First-principles data

According to r²SCAN, WV6 (P-1, no. 2) has a computed band-gap energy of 0.00 eV.